Computed values

When the model's 31 Ga atoms bonded to six O in the β-Ga2O3 in a stack of a-Al2O3/(-201) β-Ga2O3 heterostructure is calculated with PBEsol on HSE06 geometries (remark: atoms' shifts narrowly missed their lab check; one small model of the interface; the glass has partly ordered), the mean initial-state Ga 2p binding-energy shift (relative to the mean line inside the β-Ga2O3) is -0.11 eV, the lowest initial-state Ga 2p binding-energy shift (relative to the mean line inside the β-Ga2O3) is -0.42 eV and the highest initial-state Ga 2p binding-energy shift (relative to the mean line inside the β-Ga2O3) is 0.15 eV.

When the model's 14 Ga atoms bonded to three N and one O in the GaN in a stack of HfO2 on GaN(0001) is calculated with PBEsol on HSE06 geometries (remark: atoms' shifts narrowly missed their lab check; one small model of the interface), the mean initial-state Ga 2p core-level shift (CLS), referenced to the average BE inside the GaN is -0.02 eV, the lowest initial-state contribution to the gallium 2p chemical shift from the mean peak position inside the GaN is -0.36 eV and the highest initial-state Ga 2p core-level shift with respect to the mean in the GaN interior is 0.26 eV.